Computed values

We ran r2SCAN+U+rVV10 on Na3Tl3MnBr8 (R-3m, no. 166) and found that its distance to the next valence band of its spin is 0.27 eV.

We ran r2SCAN+rVV10 on Tl3Pr3HfS8 (R-3m, no. 166) and found that its band centre from the valence band top (filled shells, S 3p) is -2.45 eV.

When La2FeAlO6 (R-3, no. 148) is calculated with r2SCAN+U, the mean spins with what they induce (Fe) is 5 μB.

When BaPd2Sn (Pmmn, no. 59) is calculated with r2SCAN, the resistivity times mean free path along worst axis is 204 ×10⁻¹⁶ Ω m².

When MgNi4Sn5 (C2/m) is calculated with r2SCAN, the absorption of a small sphere in water (400 to 700 nm) is 18 μm²/μm³ and the absorption of a small sphere in water (700 to 1350 nm) is 4.3 μm²/μm³.

We ran r2SCAN on WFe22B6 (F-43m, no. 216) and found that its field gradient Vzz (W) is 0.00 ×10²¹ V/m², its field gradient Vzz (B) is 0.38 ×10²¹ V/m², its field gradient's asymmetry (B) is 0.16, its quadrupole coupling size (B) is 0.376 MHz and its highest NQR line (B) is 0.189 MHz.

When PbMnCl5 (C2/c, no. 15) is calculated with HSE06, the computed least direct gap is 2.18 eV and the computed band gap with spin-orbit coupling is 2.01 eV.

When hexagonal ReB2 (P63/mmc) is calculated with r2SCAN, the electrons per atom (filled shells, Re 5d) is 5.7, the band centre from the Fermi level (filled shells, Re 5d) is -3.93 eV, the electrons per atom (filled shells, B 2p) is 2.4 and the band centre from the Fermi level (filled shells, B 2p) is -5.25 eV.

We ran r2SCAN+rVV10 on BaBi5 (Immm, no. 71) and found that its states at Fermi level with spin-orbit coupling is 0.54 per eV per atom.

We ran r2SCAN on Pd4B (I41/amd, no. 141) and found that its plasma frequency is 5.03 eV, its rms Fermi velocity is 6.36 ×10⁵ m/s, its resistivity times mean free path is 12.7 ×10⁻¹⁶ Ω m², its lowest plasma frequency is 4.95 eV, its highest plasma frequency is 5.07 eV and its resistivity times mean free path along best axis is 12.6 ×10⁻¹⁶ Ω m².

When Pd2Pt5Cu (I4/mmm) is calculated with r2SCAN, the mean Bader basin volume (Pd) is 14.0 Å³, the mean Bader basin volume (Pt) is 16.0 Å³ and the mean Bader basin volume (Cu) is 9.8 Å³.

When HfZrZn2In (Amm2, no. 38) is calculated with r2SCAN, the volume is 18.6 Å³/atom.

We ran r2SCAN+rVV10 on AuGaTe2 (Ibam, no. 72) and found that its shear modulus is 16.8 GPa, its Young's modulus is 41.5 GPa, its Poisson ratio is 0.23, its density is 7.56 g/cm³, its hydrostatic bulk modulus is 22.2 GPa and its universal anisotropy index is 1.1.

We ran r2SCAN on CaY2HfAs4 (P2/m, no. 10) and found that its formation energy is -1.53 eV/atom.

We ran r2SCAN on Na3In(PO4)2 (P21/c) and found that its electrons per atom (filled shells, In 5s) is 0.5, its band centre from the valence band top (filled shells, In 5s) is -6.19 eV, its electrons per atom (filled shells, In 5p) is 0.8, its band centre from the valence band top (filled shells, In 5p) is -4.67 eV, its electrons per atom (filled shells, P 3p) is 1.1 and its band centre from the valence band top (filled shells, P 3p) is -4.73 eV.

We ran HSE06 on Cs3Rb3CdBr8 (R-3m, no. 166) and found that its computed band gap is 4.56 eV.